Calculated properties

Compound	Symmetry	Case	Method	Remark	Result
CsVTe2	C2/c	-	PET-OMat-S (machine-learned potential)	-	lowest optical phonon at the zone centre (negative if imaginary) 26.33 cm⁻¹
YMn2Ga2C	P4/mmm	-3% uniaxial strain along [100]	HSE06	-	lowest optical phonon at the zone centre (negative if imaginary) 136.7 cm⁻¹
α-N	No. 205	at 1 GPa	r2SCAN+D3(BJ)	doubtful: the result may have an error that comes from the set-up or the analysis	lowest optical phonon at the zone centre (negative if imaginary) 30.35 cm⁻¹
CdCrF6	R-3	-	PBEsol	-	lowest optical phonon at the zone centre (negative if imaginary) 101.7 cm⁻¹
ordered Sc0.5In0.5N	No. 156	-	PBEsol	-	lowest optical phonon at the zone centre (negative if imaginary) 121.7 cm⁻¹; mean electronic relative permittivity 6.918; long-wavelength refractive index (mean over directions) 2.630
Ge5Si2C	No. 35	-	MACE-MPA-0 (machine-learned potential)	-	lowest optical phonon at the zone centre (negative if imaginary) 87.23 cm⁻¹
ordered Zn0.8Cd0.2S	No. 119	-	r²SCAN	-	lowest optical phonon at the zone centre (negative if imaginary) 51.20 cm⁻¹; mean lattice thermal conductivity at 300 K 13.25 W/(m K); lattice thermal conductivity across the c axis at 300 K 14.84 W/(m K); mean lattice thermal conductivity at 300 K with a single isotope of each element 14.02 W/(m K)
ordered Si1.5Ge0.5C3	No. 8	(100) in-plane biaxial strain of +1.5%, no out-of-plane cell relaxation	r²SCAN	-	lowest optical phonon at the zone centre (negative if imaginary) 161.8 cm⁻¹